DFT results

formula	symmetry	method	remark	result
lanthanum hafnium oxide (La2Hf2O7)	Cmc21	r²SCAN	signs depend on the cell's orientation	electronic EO coefficient r13^el 0.07 pm/V; electronic EO coefficient r23^el 0.10 pm/V; electronic EO coefficient r33^el -0.21 pm/V; electronic EO coefficient r42^el 0.10 pm/V; electronic EO coefficient r51^el 0.07 pm/V
BiGa2Al(BO3)4	C2	r²SCAN	signs depend on the cell's orientation	electronic EO coefficient r22^el -0.99 pm/V; electronic EO coefficient r61^el 0.57 pm/V; electronic EO coefficient r12^el 0.58 pm/V; electronic EO coefficient r43^el 0.48 pm/V; electronic EO coefficient r41^el -0.48 pm/V; electronic EO coefficient r52^el -0.48 pm/V
O6Sb2TiZn	P1	r²SCAN	signs depend on the cell's orientation	electronic EO coefficient r11^el 1.52 pm/V; electronic EO coefficient r51^el 0.83 pm/V; electronic EO coefficient r21^el -0.15 pm/V; electronic EO coefficient r22^el -0.55 pm/V; electronic EO coefficient r61^el -0.36 pm/V; electronic EO coefficient r13^el 0.70 pm/V
WTe2	P-6m2	r²SCAN and r²SCAN+rVV10	signs depend on the cell's orientation	electronic EO coefficient r22^el -0.10 pm/V
magnesium indium titanium oxide (MgIn2TiO6)	R3	r²SCAN	signs depend on the cell's orientation	electronic EO coefficient r33^el 0.09 pm/V; electronic EO coefficient r13^el -0.12 pm/V; electronic EO coefficient r11^el -0.95 pm/V; electronic EO coefficient r51^el -0.13 pm/V; electronic EO coefficient r22^el -0.26 pm/V; electronic EO coefficient r41^el 0.00 pm/V
CuMgInTe3	Cm	r²SCAN and r²SCAN+rVV10	signs depend on the cell's orientation	electronic EO coefficient r23^el -5.18 pm/V; electronic EO coefficient r42^el -5.01 pm/V; electronic EO coefficient r11^el -4.72 pm/V; electronic EO coefficient r21^el 4.39 pm/V; electronic EO coefficient r62^el 4.33 pm/V; electronic EO coefficient r31^el 2.97 pm/V
Cu4La4O4SSe3	P4mm	r²SCAN	signs depend on the cell's orientation	electronic EO coefficient r51^el -0.05 pm/V; electronic EO coefficient r33^el -0.05 pm/V; electronic EO coefficient r13^el -0.04 pm/V
Ag2BaGeS2Se2	C2	r²SCAN and r²SCAN+rVV10	signs depend on the cell's orientation	electronic EO coefficient r12^el 1.25 pm/V; electronic EO coefficient r32^el -1.36 pm/V; electronic EO coefficient r43^el -1.35 pm/V; electronic EO coefficient r61^el 1.20 pm/V; electronic EO coefficient r22^el 0.29 pm/V; electronic EO coefficient r63^el -0.11 pm/V
Ca2Nb2O7	P21	r²SCAN	signs depend on the cell's orientation	electronic EO coefficient r22^el 1.35 pm/V; electronic EO coefficient r32^el 0.19 pm/V; electronic EO coefficient r61^el 0.40 pm/V; electronic EO coefficient r12^el 0.38 pm/V; electronic EO coefficient r43^el 0.18 pm/V; electronic EO coefficient r41^el 0.00 pm/V
calcium zinc antimonide (Ca2ZnSb2)	Cmc21	r²SCAN and r²SCAN+rVV10	signs depend on the cell's orientation	electronic EO coefficient r33^el 4.18 pm/V; electronic EO coefficient r13^el 1.07 pm/V; electronic EO coefficient r51^el 1.12 pm/V; electronic EO coefficient r23^el 0.11 pm/V; electronic EO coefficient r42^el 0.12 pm/V
MgNaO6WY	P21	r²SCAN	signs depend on the cell's orientation	electronic EO coefficient r12^el 0.21 pm/V; electronic EO coefficient r41^el -0.10 pm/V; electronic EO coefficient r52^el -0.10 pm/V; electronic EO coefficient r32^el -0.01 pm/V; electronic EO coefficient r61^el 0.20 pm/V; electronic EO coefficient r22^el -0.36 pm/V
AgAl3As2Te2	P-4m2	r²SCAN and r²SCAN+rVV10	signs depend on the cell's orientation	electronic EO coefficient r51^el -1.40 pm/V; electronic EO coefficient r13^el -1.47 pm/V